Calculated properties

At the PBEsol on r2SCAN geometries level, Ti-site K in tetragonal Ti2N [P42/mnm, tetragonal] (remark: not checked against measurements) shows a dissolution energy of K with elemental bulk K and Ti as reference states of 6.84 eV.
At the RPBE on rescaled r2SCAN geometries level, I in an interstitial position in cubic Pt [Fm-3m, cubic] (most stable configuration, I chemical potential from HI (reactant) and H2 (product)) (remark: not checked against measurements; run without spin, though r2SCAN would give the crystal moments; the small cell strains the interstitial, raising its energy) shows a solution energy without ZPE correction of 7.15 eV and a solution energy E_sol with r²SCAN ZPE of 7.18 eV.
According to RPBE on r2SCAN geometries, Rh-site Sc in orthorhombic RhSi [Pnma, orthorhombic] (rich limits from the elemental reference phases or the onset of spontaneous vacancy formation, neglecting secondary compound phases) (remark: not checked against measurements) has a defect formation energy of dissolved Sc, Rh-rich chemical potentials, bulk Sc reference of 1.19 eV and a defect formation energy of dissolved Sc, Si-rich chemical potentials, bulk Sc reference of -0.39 eV.
At the PBEsol on r2SCAN geometries level, Ti-site Ca in cubic TiRu [Pm-3m, cubic] (remark: not checked against measurements; may not be converged with the cell's size) shows a dissolution energy of Ca with elemental bulk Ca and Ti as reference states of 2.81 eV.
According to PBEsol on r2SCAN geometries, W on Ta's site in TaN [P-62m] (the lowest of the inequivalent sites) (remark: not checked against measurements; may not be converged with the cell's size) has a dissolution energy of W with elemental bulk W and Ta as reference states of 1.84 eV.
According to optB86b-vdW on r2SCAN geometries, Ru-site Ir in cubic AlRu [Pm-3m, cubic] (rich limits from the elemental reference phases or the onset of spontaneous vacancy formation, neglecting secondary compound phases) (remark: not checked against measurements) has a defect formation energy of dissolved Ir, Ru-rich chemical potentials, bulk Ir reference of -0.86 eV and a defect formation energy of dissolved Ir, Al-rich chemical potentials, bulk Ir reference of -2.12 eV.
According to r²SCAN, N-site Sb in tetragonal Ta4N3 [I4/mmm, tetragonal] (vacancy-ordered rock-salt structure, lowest-energy inequivalent site) (remark: not checked against measurements; the ideal crystal is unstable in this method) has a solution energy of Sb relative to bulk Sb and N2 of 10.06 eV.
According to optB86b-vdW on r2SCAN geometries, Mo-site Sn in cubic Mo3Si [Pm-3n, cubic] (rich limits from the elemental reference phases or the onset of spontaneous vacancy formation, neglecting secondary compound phases) (remark: not checked against measurements) has a defect formation energy of dissolved Sn, Mo-rich chemical potentials, bulk Sn reference of 3.27 eV and a defect formation energy of dissolved Sn, Si-rich chemical potentials, bulk Sn reference of 2.86 eV.
At the RPBE on rescaled r2SCAN geometries level, B in an interstitial position in tetragonal Ti2CN [I41/amd, tetragonal] (most stable site, B next to 1 N and 2 C and 1 Ti, B taken from B2H6 with release of H2) (remark: not checked against measurements) shows a solution energy without ZPE correction of 3.39 eV and a solution energy E_sol with r²SCAN ZPE of 3.11 eV.
At the r2SCAN+rVV10 on rescaled r2SCAN geometries level, P trapped at a vacancy of Si in NbSi2 [P6222] (P next to 5 Nb and 7 Si, including the vacancy's formation, P taken from P2 gas, removed Si referred to the pure element) (remark: not checked against measurements) shows a solution energy without ZPE correction of -1.26 eV and a solution energy E_sol with r²SCAN ZPE of -1.24 eV.
At the RPBE on rescaled r2SCAN geometries level, H trapped at a vacancy of B in NbB2 [P6/mmm] (H next to 1 B, including the vacancy's formation, H taken from H2 gas, removed B referred to the pure element) (remark: not checked against measurements; the real crystal is probably full of vacancies, unlike this ideal one) shows a solution energy without ZPE correction of 1.10 eV and a solution energy E_sol with r²SCAN ZPE of 1.18 eV.
At the r²SCAN level, the bound He–vacancy pair, with the vacancy on the Ti site, in hexagonal Ti5Si3 [P63/mcm, hexagonal] (lowest of the inequivalent Ti sites, He with 8 Ti and 6 Si neighbours, vacancy formation included, He referenced to He gas, removed Ti to the pure element) (remark: not checked against measurements) shows a solution energy without ZPE correction of 4.29 eV and a heat of solution with zero-point correction of 4.38 eV.
At the r2SCAN+rVV10 on rescaled r2SCAN geometries level, one chlorine atom captured by a single vacancy in hexagonal Ti [P63/mmc, hexagonal] (Cl neighboring 5 Ti, incl. vacancy formation, μ_Cl from Cl2(g)) (remark: not checked against measurements) shows a solution energy without ZPE correction of 0.42 eV and a solution energy E_sol with r²SCAN ZPE of 0.45 eV.
According to r2SCAN on r2SCAN+rVV10 geometries, one N2 molecule in Nb2O5 in the amorphous state (min.-energy site, 1 cell, d(center–nearest atom) = 2.77 Å in pristine glass, min. contact d(N···O) = 2.78 Å) (remark: not checked against measurements; a learned potential made the glass) has a dissolution energy (referenced to the free gas, negative if favorable) of 0.05 eV.
According to r²SCAN, Cd in an interstitial position in hexagonal Ti3SiC2 [P63/mmc, hexagonal] (remark: not checked against measurements; it pushes an atom of Si off its site) has a solution energy of Cd relative to bulk Cd of 2.32 eV.
At the r²SCAN level, interstitial Ca in amorphous Si2N2O (charge 0 e, most stable site in each amorphous cell, cell-averaged) (remark: not checked against measurements; a learned potential made the glass; the guest binds to a flaw of the glass in some cells; the glass settled further in some cells) shows a solution energy referenced to bulk Ca of -2.48 eV and a dissolution energy with respect to a free Ca atom of -4.59 eV.
At the r²SCAN level, interstitial W in NiSi2 [Fm-3m] (remark: not checked against measurements) shows a solution energy of W relative to bulk W of 1.14 eV.
At the RPBE on r2SCAN geometries level, Ta-site Y in hexagonal TaB2 [P6/mmm, hexagonal] (remark: not checked against measurements) shows a dissolution energy of Y with elemental bulk Y and Ta as reference states of -0.18 eV.
According to RPBE on r2SCAN geometries, Si-site Co in cubic RuSi [Pm-3m, cubic] (rich limits from the elemental reference phases or the onset of spontaneous vacancy formation, neglecting secondary compound phases) (remark: not checked against measurements; a structure wasn't relaxed in its final electronic state; may not be converged with the cell's size) has a defect formation energy of dissolved Co, Ru-rich chemical potentials, bulk Co reference of 0.69 eV and a defect formation energy of dissolved Co, Si-rich chemical potentials, bulk Co reference of 1.16 eV.
According to HSE06 on r2SCAN geometries, an extra Ca atom in hydrogenated amorphous silicon carbonitride (SiCN:H) with 21% H (charge +2, Fermi level at mid-gap, mean over cells' lowest sites) (remark: not checked against measurements; the glass is a bond-switching model; the guest binds to a flaw of the glass in some cells; the glass settled further in some cells) has a dissolution energy with respect to a free Ca atom of -3.77 eV.
At the PBEsol on r2SCAN geometries level, Si-site Ti in orthorhombic Ni2Si [Pnma, orthorhombic] (rich limits from the elemental reference phases or the onset of spontaneous vacancy formation, neglecting secondary compound phases) (remark: not checked against measurements) shows a defect formation energy of dissolved Ti, Ni-rich chemical potentials, bulk Ti reference of -1.18 eV and a defect formation energy of dissolved Ti, Si-rich chemical potentials, bulk Ti reference of 0.70 eV.
According to RPBE on r2SCAN geometries, Nb on Zr's site in ZrSi2 [Cmcm] (rich limits set by the pure elements or spontaneous vacancies, ignoring other compounds) (remark: not checked against measurements) has a defect formation energy of dissolved Nb, Zr-rich chemical potentials, bulk Nb reference of 0.70 eV and a defect formation energy of dissolved Nb, Si-rich chemical potentials, bulk Nb reference of -0.96 eV.
At the DD-PBE0 on r2SCAN geometries level, interstitial Ti in amorphous Al3O3N (charge q = +2, EF − E_VBM = Eg/2, mean of the per-cell minimum-energy sites) (remark: not checked against measurements; a learned potential made the glass) shows a dissolution energy with respect to a free Ti atom of -5.03 eV.
According to RPBE on r2SCAN geometries, Al-site Ge in cubic Al2Au [Fm-3m, cubic] (rich limits from the elemental reference phases or the onset of spontaneous vacancy formation, neglecting secondary compound phases) (remark: not checked against measurements) has a defect formation energy of dissolved Ge, Au-rich chemical potentials, bulk Ge reference of 0.31 eV and a defect formation energy of dissolved Ge, Al-rich chemical potentials, bulk Ge reference of 0.94 eV.
According to optB86b-vdW on r2SCAN geometries, Fe on Ta's site in Ta2C [P-3m1] (remark: not checked against measurements) has a dissolution energy of Fe with elemental bulk Fe and Ta as reference states of 2.23 eV.
At the RPBE on r2SCAN geometries level, interstitial Sb in amorphous TaC (largest interstitial voids as initial sites, relaxed, arithmetic mean over sites) (remark: not checked against measurements; a learned potential made the glass; the glass settled further at some sites) shows a solution energy referenced to bulk Sb of 1.77 eV.
At the PBEsol on r2SCAN geometries level, Zn on Si's site in Ni3Si [Pm-3m] (remark: not checked against measurements) shows a dissolution energy of Zn with elemental bulk Zn and Si as reference states of 1.57 eV.
At the PBEsol on rescaled r2SCAN geometries level, Br in an interstitial position in orthorhombic TiSi2 [Cmcm, orthorhombic] (ground-state site, kick-out geometry with Br on the Si site, Br neighbors: 6 Ti and 7 Si, matrix Si shifted off-lattice, Br source gas: Br2) (remark: not checked against measurements; the lowest interstitial has a host atom off its site, which may take a high barrier to reach) shows a solution energy without ZPE correction of 7.19 eV and a solution energy E_sol with r²SCAN ZPE of 7.21 eV.
According to optB86b-vdW on r2SCAN geometries, Al-site Be in cubic Al2Pt [Fm-3m, cubic] (rich limits from the elemental reference phases or the onset of spontaneous vacancy formation, neglecting secondary compound phases) (remark: not checked against measurements) has a defect formation energy of dissolved Be, Pt-rich chemical potentials, bulk Be reference of -0.14 eV and a defect formation energy of dissolved Be, Al-rich chemical potentials, bulk Be reference of 1.18 eV.
At the PBEsol on r2SCAN geometries level, Al-site Fe in tetragonal Al3Nb [I4/mmm, tetragonal] (lowest of the nonequivalent sites, elemental-reference or zero-vacancy-energy bounds for the rich limits, equilibrium with other compounds disregarded) (remark: not checked against measurements) shows a defect formation energy of dissolved Fe, Nb-rich chemical potentials, bulk Fe reference of 0.83 eV and a defect formation energy of dissolved Fe, Al-rich chemical potentials, bulk Fe reference of 1.40 eV.
At the r2SCAN on r2SCAN+rVV10 geometries level, one Ar atom in Ta3N5 in the amorphous state (min.-energy site, 1 cell, d(center–nearest atom) = 0.3 Å in pristine glass, min. contact d(Ar···Ta) = 2.81 Å) (remark: not checked against measurements; a learned potential made the glass; bonds of the glass change) shows a dissolution energy (referenced to the free gas, negative if favorable) of 2.18 eV.
According to RPBE on r2SCAN geometries, Bi on Mo's site in Mo [Im-3m] (remark: not checked against measurements) has a solution energy of Bi relative to bulk Bi of 2.40 eV.